First-principles data

V4Se3S5 (Cm) by r2SCAN+D3(BJ) => density of states within about 0.4 eV of the Fermi level 0.572 states/eV per atom, spin polarisation near the Fermi level 72.22 %, largest spin moment on one atom 1.278 μB
Ba₃In₇Mg₂ (C2/m) by PBEsol => density of states within about 0.4 eV of the Fermi level 0.463 states/eV per atom
Mo2V2S7Se (P1), Ta substituting for Mo (next to 5 S and 1 Se), 1 in 4 by HSE06+D3(BJ) => density of states within about 0.4 eV of the Fermi level 0.153 states/eV per atom, spin polarisation near the Fermi level -29.07 %, net spin moment of the cell 4.514 μB, largest spin moment on one atom 1.123 μB
Ge₂MgO₇Sn (C2) by SevenNet-0+D3(BJ) (machine-learned potential) => energy of formation -1.97 eV per atom
GePPd₂Sr (I4mm), Pt at the Pd position, sublattice concentration 1/10 by rev-vdW-DF2 (remark: doubtful: it includes the strain energy of another functional's geometry) => substitution energy -0.05 eV
magnesium boron nitride (P4/mmm), In at the B position, sublattice concentration 1/8 by DD-PBE0 (remark: doubtful) => calculated widest gap near the Fermi level 1.620 eV
AgSe₂Y (P-42₁m) by MACE-MPA-0 (machine-learned potential) => energy of formation -1.24 eV per atom
CuO₃V(010) (Cm), 6.3-Å-thick slab by PBEsol => electron affinity 4.63 eV
Au₂NiZn₂, (001) thin film, around 11 Å in thickness, indices relative to the ordered structure's axes, outermost Zn exchanged for Mg by PBEsol => work function 3.48 eV
B2 rhodium aluminide by PBEsol => density of states within about 0.4 eV of the Fermi level 0.321 states/eV per atom, shear modulus (Hill average) 107.5 GPa, Young's modulus (Hill average) 276.1 GPa, elastic constant C11 336.7 GPa, elastic constant C12 151.2 GPa, elastic constant C44 118.7 GPa
omega-phase titanium, La substitutional (14-fold site), with 11.1% lanthanum by PBEsol+DMFT => largest lasting moment of a d shell in the paramagnet 0.232 μB, largest instantaneous moment of a d shell 1.700 μB
ordered Sn₀.₆Ge₀.₄ (Cm) by HSE06 => density of states within about 0.4 eV of the Fermi level 0.379 states/eV per atom